Calculated properties

1. hexagonal Re (P6_3/mmc), free-standing 2.23 nm thick (0001) film, 10 atomic layers, 300 K, current along [11-20]: DFT (r2SCAN) (remark: not checked against measurements) ballistic conductance per width (Fermi level shifted by -0.2 eV) 37.8 G₀/nm, ballistic conductance per width (Fermi level shifted by -0.1 eV) 33.0 G₀/nm, ballistic conductance per width (Fermi level shifted by +0.1 eV) 28.2 G₀/nm, ballistic conductance per width (Fermi level shifted by +0.2 eV) 27.5 G₀/nm
2. amorphous In-Ga oxide (In:Ga = 1:1), O atom (bonded to 3 In and 1 Ga; to 2 In and 1 Ga without the defect; 2.74 Å from the defect) at interstitial H (charge -1; as H on metal; nearest metals In at 1.8 Å, In at 2.0 Å, Ga at 3.1 Å, Ga at 3.5 Å and Ga at 3.7 Å): LAK on r2SCAN geometries (remark: such values missed their lab check; a learned potential made the glass; usually not the lowest form at this charge) quadrupole coupling C_Q of ¹⁷O 2.28 MHz
3. cleavage of iodine from surface-bound AlF2I, with AlF2 and I both staying adsorbed, on NiAl(100) terminated by aluminum: RPBE//rev-vdW-DF2 (remark: this method puts whole depositions too far uphill) reaction energy (each species adsorbed separately) -0.15 eV
4. crystalline GaSb (F-43m) containing 6.25 Se_Sb impurities per hundred Sb sites (1.1×10²¹ cm⁻³), periodic array of neutral dopants, at the undoped r2SCAN+rVV10 lattice, no spin-orbit coupling: LAK on r2SCAN geometries (remark: not checked against measurements; the Fermi level is uncertain; the sampled k-points may miss some valleys) Fermi level above the conduction band edge 0.728 eV
5. hexagonal Os (P6_3/mmc), C_i diffusion, in the fastest direction, along [001]: r2SCAN + harmonic transition-state theory (remark: this method missed its lab check on diffusivities) log10 of the diffusivity in m²/s (100 °C) -25.1, log10 of the diffusivity in m²/s (400 °C) -16.8, log10 of the diffusivity in m²/s (800 °C) -12.9, activation energy of diffusion (Arrhenius slope at 400 °C) 1.39 eV, log10 of the diffusion prefactor D0 in m²/s (400 °C) -6.3
6. amorphous In-Ga-Zn oxide (In:Ga:Zn = 2:1:3), In atom (neighbours O at 2.10, 2.10, 2.11, 2.14 and 2.28 Å; nearest metal In at 3.11 Å; 2.84 Å from the defect) at an O vacancy (charge +2; the missing O was bonded to 2 In and 1 Zn; nearest metals Zn at 2.3 Å, In at 2.3 Å, In at 2.8 Å, In at 3.1 Å and In at 3.2 Å): HSE06 ΔSCF on r2SCAN geometries (remark: not checked against measurements; a learned potential made the glass; without the cell's charged background, about 0.2 eV higher per unit of positive charge) core-level In 3d binding-energy shift (relative to its element's mean in the defect-free film) 0.37 eV
7. CO2 on the (111) face of fluorinated bixbyite Y2O3 with 3.1 bridging F/nm², coverage 0.52 per nm², intact: r2SCAN+rVV10 deformation energy of the surface 0.78 eV, deformation energy of the adsorbate 2.30 eV, interaction energy of the deformed adsorbate and surface -4.43 eV, nonlocal dispersion term of the adsorption energy -0.21 eV, zero-point energy change on adsorption 0.06 eV, highest harmonic wavenumber of the adsorbate 1681 cm-1
8. amorphous indium gallium zinc oxide with an atomic ratio of In:Ga:Zn = 3:2:1, O atom (bonded to 2 In and 1 Ga; 3.11 Å from the defect) at an O vacancy (charge 0; the missing O was bonded to 1 In, 1 Ga and 1 Zn; nearest metals Zn at 1.6 Å, Ga at 1.6 Å, In at 2.2 Å, Ga at 3.2 Å and Ga at 3.7 Å): LAK on r2SCAN geometries (remark: such values missed their lab check; a learned potential made the glass) quadrupole coupling C_Q of ¹⁷O 4.07 MHz
9. hexagonal tantalum silicide (TaSi2) (P6_222), S trapped at a vacancy of Si, S next to 5 Ta and 7 Si, including the vacancy's formation, S taken from S2 gas, removed Si referred to the pure element: PBEsol on rescaled r2SCAN geometries (remark: not checked against measurements) solution energy (without zero-point energy) 0.08 eV, solution energy (with zero-point energy from r2SCAN) 0.11 eV
10. the aqueous cleavage of the Ge-Si bond of GeH(SiH3)(OH)-SiH3 (a cluster model of SiGe) by water (helped by H3PO4), 3 further explicit waters, etchant at 1 mol/L, direct path with no adduct: LC-ωPBE-D3(BJ)/SMD//B3LYP-D4 (remark: this method missed its lab check; ωB97M-V's barriers for Ge and SiGe are far above those from measured etch rates) Gibbs energy barrier at 25 °C (largest rise from the reactants or any minimum reached first) 177.3 kJ/mol, log10 of the Eyring rate per bond in s⁻¹ (25 °C, 1 mol/L of etchant) -18.3
11. H2O2* decomposition to OOH* + H* over Ir(111) in the presence of coadsorbed ethylcyclopentadienyl (EtCp) at 1.9 nm⁻², 1.61 nm² cell: harmonic transition-state theory on RPBE//rev-vdW-DF2 (remark: an adsorbed state may be short-lived) log10 of the backward rate constant in s⁻¹ (300 °C, per site at unit coverages) 4.2
12. zinc telluride (ZnTe), iron dopant on a zinc site (Fe_Zn), net spin 4 μB at charge 0 and 3 μB at charge -1: r2SCAN + one-dimensional multiphonon theory with HSE06 coupling (remark: other routes probably dominate; depends on where the coupling is taken; such values missed their lab check badly, and real capture can be far faster) direct multiphonon capture cross-section at 300 K (electron capture at charge 0) 1.2e-23 cm²
13. gaseous MgCp2(NH3), name: amminebis(cyclopentadienyl)magnesium: ωB97M-V without VV10//ωB97X-D3(BJ) dipole moment 4.70 D
14. α-AlF3(01-12) at the pentacoordinated surface site, ligand transfer F* + SiCl4 → Cl* + SiFCl3, which hands Cl to a top Al atom (originally bonded to 5 F; already with 1 Cl in place of as many F), 1.92 nm² cell: ωB97M-V//r2SCAN+rVV10 (remark: not checked against measurements; other bonds change too) reaction energy (from the separated reactants to the adsorbed products, before desorption) -0.37 eV
15. bare Pd(111), surface Pd atom (bonded to 9 Pd, and to Si of the adsorbate; level with the adsorbate-free surface's top heavy atom) beside reacted SiH4 (split into SiH (on Pd) and 3 × H (on Pd)), coverage 0.95 per nm²: r2SCAN+rVV10 (remark: other products may be lower) shortest bond length Pd-Pd 2.67 Å, longest bond length Pd-Pd 2.90 Å, bond length Pd-Si (to the adsorbate) 2.22 Å
16. SnO2 (P42/mnm), cleavage on the (100) plane, rutile-type structure, cut between atomic planes 0.53 Å apart, with O outermost on both sides: DFT (r2SCAN) (remark: on a k-mesh that may miss the band edges) theoretical band gap (rigidly separated, far apart) 1.74 eV
17. aqueous-phase reaction of HF2⁻ with Si(SiH3)(OH)2-SiH3 (Si cluster model) that breaks the Si-Si bond, 2 further explicit waters, etchant at 1 mol/L, associative path: ωB97M-V/SMD//B3LYP-D4 (remark: this method missed its lab check) Gibbs energy barrier at 25 °C (largest rise from the reactants or any minimum reached first) 51.7 kJ/mol, log10 of the Eyring rate per bond in s⁻¹ (25 °C, 1 mol/L of etchant) 3.7, log10 of the second-order Eyring rate constant per bond in L mol⁻¹ s⁻¹ (25 °C, dilute limit) 3.7
18. cubic zirconium nitride (ZrN) (Fm-3m), under a constant hydrostatic pressure of 4 GPa, in tension along [111], other stresses relaxed, stress and strain counted from the hydrostatic state: DFT (r2SCAN) (remark: past the first instability in r2SCAN) true tensile stress (at 37.5% tensile strain) 97.3 GPa, true tensile stress (at 40% tensile strain) 98.8 GPa, true tensile stress (at 42.5% tensile strain) 99.8 GPa, true tensile stress (at 45% tensile strain) 99.3 GPa, true tensile stress (at 47.5% tensile strain) 97.4 GPa
19. initially bare 4H-SiC(11-20) after adsorption of 11.2 F per nm², reaction 1/2 F2(g) → F(surface), 1.07 nm² cell: HSE06//r2SCAN+rVV10 (remark: r2SCAN+rVV10 missed its lab check on metals; a rebuilt layer, which a real surface needn't reach) mean reaction energy (from zero up to this coverage) -4.44 eV, mean reaction energy (from 7.5 per nm² up to this coverage) -4.33 eV
20. bare Au(111), ordered monolayer of the phosphonic acid C6H6F9O3P (R-PO(OH)2 → RPO3H* + ½ H2, R = 1H,1H,2H,2H-perfluorohexyl): BEEF-vdW on rev-vdW-DF2 geometries (remark: this kind of calculation missed its lab check; without the herringbone reconstruction) packing density with the lowest energy per molecule (out of 2.29, 2.75 and 3.43) 2.75 molecules/nm²
21. bimolecular gas-phase exchange SnH(CH3)3 + BH3 → SnH2(CH3)2 + BH2CH3: ωB97M-V//ωB97X-D3(BJ) Eckart tunneling factor at the highest transition state (100 °C) 1.1, Eckart tunneling factor at the highest transition state (200 °C) 1, Eckart tunneling factor at the highest transition state (300 °C) 1, Eckart tunneling factor at the highest transition state (400 °C) 1
22. cubic niobium carbide (NbC) (Fm-3m), B_i diffusion, under 1 bar each of B2H6 and H2, as if the solution stayed dilute and no compound formed: PBEsol + harmonic transition-state theory on rescaled r2SCAN geometries and vibrations (remark: not checked against measurements; the defect's cell may have distorted, which slightly raises its energy) log10 of the permeability in atoms/(m s) (100 °C) -33.2, log10 of the permeability in atoms/(m s) (400 °C) -6.1, log10 of the permeability in atoms/(m s) (800 °C) 6.6
23. antipolar o-HfO2 (Pbca) with Ce substituted at 6.25% of the cation sites, clamped to the polar phase's (001) plane at +1% biaxial strain, in its own lowest orientation, one quasi-random Hf30Ce2O64 cell: DFT (r2SCAN) (remark: not checked against measurements) energy relative to the polar Pca21 film -11.8 meV per formula unit
24. gas-phase oxidative addition Ir(EtCp) + Cl2 → Ir(EtCp)Cl2: CCSD(T)//ωB97X-D3(BJ) (remark: the same calculation in ωB97M-V missed its lab check on transition metals' reaction enthalpies; strong spin-orbit coupling is left out) reaction enthalpy at 298 K -609.9 kJ/mol